Calculated properties

With r2SCAN, we obtain for α-V₂O₅ (space group Pmmn) a static dielectric constant κ of 17. In the lab, it shows a static permittivity of 14.
With PBEsol, we obtain for cubic B₄AsP₃ (space group P4̄3m) (remark: doubtful) a static dielectric constant κ of 10.
Calculations on cubic ThSrF₆ (space group Fm3̄m) with r2SCAN yield a static dielectric constant κ of 5.
With r2SCAN, we obtain for monoclinic Al₂Sc₂InYN₆ (space group Cm) (+4.5% shear strain between [001] and [010]) a static dielectric constant κ of 44.
With r2SCAN, we obtain for orthorhombic Cd₂BeSeTe₂ (space group Imm2) a static dielectric constant κ of 11.
With r2SCAN, we obtain for rhombohedral HfCdO₃ (space group R3̄) a static dielectric constant κ of 15.
With PBEsol, we obtain for half-Heusler PtTiGe (space group F4̄3m) (+3% biaxial strain in the (110) plane) a static dielectric constant κ of 26.
Calculations on trigonal TlSbTeO₆ (space group P312) (-1% biaxial strain in the (0001) plane) with r2SCAN yield a static dielectric constant κ of 10.